DFT results

DFT (r2SCAN) gives a slab model of the (110) surface of Ba<sub>2</sub>CaTeO<sub>6</sub> (about 12 Å thick, with S for the outermost O) a theoretical band-gap energy of 1.36 eV.